Calculated properties

- Zr3NiRh2Al3 in P-62m: r2SCAN formation enthalpy -0.84 eV per atom
- Ti₃NiSi₃ in C2/m: r2SCAN formation enthalpy -0.80 eV per atom